Computed values

With PBEsol+DMFT, we obtain for the neutral point defect V_Ti in hexagonal Ti2IrAl3 (space group #194) (36 atoms/cell) a largest long-lived d-shell local moment in the paramagnetic state of 0.436 μ_B and a highest instantaneous on-site magnetic moment of the d electrons of 1.660 μ_B.
Calculations on the neutral point defect V_Ga in hexagonal Ca3RhGa3Ge2 (space group #189) (vs. pure elements, 27 atoms/cell) with PET-OMAD-S (machine-learned potential) yield an E_f of 1.92 eV.
Calculations on monoclinic Al4Ga3B3P8As2 (space group #8) with r2SCAN yield an effective mass of electrons of 0.37 mₑ.
Calculations on a neutral Ca vacancy in Ca3ZnAl3Ge2 (space group P-62m) (27-atom cell, from the pure elements) with r2SCAN yield an E_f of 2.50 eV.
With r2SCAN, we obtain for the neutral point defect Pt_Al in rhombohedral Pt3NiCuAl3 (space group #146) (32 atoms/cell) a maximum host-atom displacement Δr_max of 0.271 angstrom.
With PBEsol, we obtain for the monoclinic Ba2AlSiP (010) surface (space group #11) (thickness t = 4.3 Å) a surface energy of 0.45 J m⁻².
Calculations on the point defect Na_Rb in orthorhombic RbKS (space group #62) (substituted fraction x = 1/8) with evGW0@r2SCAN yield a theoretical largest energy gap near the Fermi level of 4.025 eV and a theoretical energy gap between occupied and unoccupied states of 4.025 eV.
Calculations on a neutral H interstitial in Mn2Ga2S5 (space group P-3m1) (36-atom cell) with r2SCAN+rVV10 (remark: not the ground state) yield a total spin moment ms of the cell of 39 μ_B and a largest local magnetic moment (spin contribution) of 4.436 μ_B.